Calculated properties

Within r²SCAN, a Zn atom (bonded to 4 O; 2.63 Å from the defect) at interstitial H (charge +1; as a hydroxyl; nearest metals Ga at 2.6 Å, Zn at 2.6 Å, In at 2.7 Å, In at 2.7 Å and In at 2.7 Å) in amorphous In-Ga-Zn oxide (In:Ga:Zn = 2:3:1) (remark: not checked against measurements; a learned potential made the glass; the structure isn't a minimum in HSE06; includes a lasting rearrangement of the glass; without the cell's charged background, about 0.2 eV higher per unit of positive charge; with the core hole its sign may differ) is found to have a Zn 1s BE shift (initial state only) vs. mean Zn BE of the defect-free film of 0.27 eV and an initial-state chemical shift of the Zn 1s XPS binding energy from the same atom's defect-free value of 0.35 eV.
A Zn atom (bonded to 5 O; 2.85 Å from the defect) at interstitial H (charge -1; as a hydroxyl; nearest metals Zn at 2.5 Å, Zn at 2.8 Å, In at 2.8 Å, In at 2.8 Å and Zn at 2.8 Å) in non-crystalline In–Ga–Zn oxide with [In]:[Ga]:[Zn] = 5:1:3 was studied in r²SCAN (remark: not checked against measurements; a learned potential made the glass; it may ionize in a larger cell; metals trap two of the electrons, and in HSE06 such forms are almost never as stable as charge +1; includes a lasting rearrangement of the glass; without the cell's charged background, about 0.2 eV higher per unit of positive charge; with the core hole its sign may differ), where its Zn 1s BE shift (initial state only) vs. mean Zn BE of the defect-free film equals -0.37 eV and its initial-state chemical shift of the Zn 1s XPS binding energy from the same atom's defect-free value equals 0.05 eV.
A Zn atom (bonded to 4 O; 3.71 Å from the defect) at two interstitial H from a split H2 (charge 0; as one H on metal and a hydroxyl; the metals nearest to either H are Zn at 1.7 Å, Zn at 1.8 Å, In at 2.7 Å, Zn at 2.7 Å and Zn at 2.7 Å) in non-crystalline In–Ga–Zn oxide with [In]:[Ga]:[Zn] = 5:1:6 was studied in r²SCAN (remark: not checked against measurements; a learned potential made the glass; with the core hole its sign may differ), where its Zn 1s BE shift (initial state only) vs. mean Zn BE of the defect-free film equals 0.54 eV and its initial-state chemical shift of the Zn 1s XPS binding energy from the same atom's defect-free value equals -0.07 eV.
Within r²SCAN, a Zn atom (bonded to 4 O; 3.94 Å from the defect) at an O vacancy holding one H (charge -1; as H on metal; the missing O was bonded to 2 In and 2 Zn; nearest metals Zn at 1.9 Å, In at 1.9 Å, Zn at 2.1 Å, In at 2.4 Å and Zn at 2.7 Å) in amorphous In-Zn-O with In:Zn = 1:3 (remark: not checked against measurements; a learned potential made the glass; it may ionize in a larger cell; metals trap two of the electrons, and in HSE06 such forms are almost never as stable as charge +1; without the cell's charged background, about 0.2 eV higher per unit of positive charge; with the core hole its sign may differ) is found to have a Zn 1s BE shift (initial state only) vs. mean Zn BE of the defect-free film of 0.04 eV and an initial-state chemical shift of the Zn 1s XPS binding energy from the same atom's defect-free value of 0.12 eV.
Within r²SCAN, a Zn atom (bonded to 4 O; 3.24 Å from the defect) at an O vacancy holding one H (charge -1; as H on metal; the missing O was bonded to 1 Ga and 3 Zn; nearest metals Ga at 1.8 Å, Zn at 2.6 Å, Zn at 2.6 Å, Zn at 2.7 Å and Ga at 2.8 Å) in amorphous Ga-Zn-O with Ga:Zn = 1:1 (remark: not checked against measurements; a learned potential made the glass; metals trap two of the electrons; includes a lasting rearrangement of the glass; without the cell's charged background, about 0.2 eV higher per unit of positive charge; with the core hole its sign may differ) is found to have a Zn 1s BE shift (initial state only) vs. mean Zn BE of the defect-free film of -0.19 eV and an initial-state chemical shift of the Zn 1s XPS binding energy from the same atom's defect-free value of 0.15 eV.
Within r²SCAN, a Zn atom (bonded to 4 O; 2.49 Å from the defect) at interstitial H (charge +1; as a hydroxyl; nearest metals Zn at 2.2 Å, Zn at 2.4 Å, Zn at 2.4 Å, Zn at 2.5 Å and Zn at 3.2 Å) in non-crystalline In–Ga–Zn oxide with [In]:[Ga]:[Zn] = 2:1:3 (remark: not checked against measurements; a learned potential made the glass; includes a lasting rearrangement of the glass; without the cell's charged background, about 0.2 eV higher per unit of positive charge; with the core hole its sign may differ) is found to have a Zn 1s BE shift (initial state only) vs. mean Zn BE of the defect-free film of 0.15 eV and an initial-state chemical shift of the Zn 1s XPS binding energy from the same atom's defect-free value of 0.28 eV.
A Zn atom (bonded to 4 O; to 5 O without the defect; 2.23 Å from the defect) at interstitial H (charge +1; as a hydroxyl; nearest metals Zn at 2.2 Å, In at 2.5 Å, In at 2.7 Å, Zn at 2.8 Å and Zn at 2.9 Å) in amorphous In-Zn-O with In:Zn = 1:2 was studied in r²SCAN (remark: not checked against measurements; a learned potential made the glass; without the cell's charged background, about 0.2 eV higher per unit of positive charge; with the core hole its sign may differ), where its Zn 1s BE shift (initial state only) vs. mean Zn BE of the defect-free film equals -0.14 eV and its initial-state chemical shift of the Zn 1s XPS binding energy from the same atom's defect-free value equals 0.03 eV.
Within r²SCAN, a Zn atom (bonded to 5 O; 2.70 Å from the defect) at interstitial H (charge -1; as a hydroxyl; nearest metals Zn at 2.6 Å, Zn at 2.6 Å, Zn at 2.6 Å, Ga at 2.7 Å and Zn at 2.7 Å) in non-crystalline In–Ga–Zn oxide with [In]:[Ga]:[Zn] = 1:3:6 (remark: not checked against measurements; a learned potential made the glass; metals trap two of the electrons, and in HSE06 such forms are almost never as stable as charge +1; includes a lasting rearrangement of the glass; without the cell's charged background, about 0.2 eV higher per unit of positive charge; with the core hole its sign may differ) is found to have a Zn 1s BE shift (initial state only) vs. mean Zn BE of the defect-free film of 0.17 eV and an initial-state chemical shift of the Zn 1s XPS binding energy from the same atom's defect-free value of 0.32 eV.